DFT results

compound & case & theory & remark & core-level C 1s binding-energy shift (relative to C bonded to 2 H, N and C in gaseous Hf(NEt2)4) [eV] \\
\hline
α-cristobalite SiO2(101) with 4.9 single silanols per nm² & C atom (in C16H41HfN4; bonded to 2 H, N and C; one of 8 alike) of reacted Hf(NEt2)4 (turned into C16H41HfN4 (with H from the slab, on O)), coverage 0.61 per nm² & HSE06 ΔSCF on r²SCAN+rVV10 geometries & not checked against measurements; other products may be lower & -0.20 \\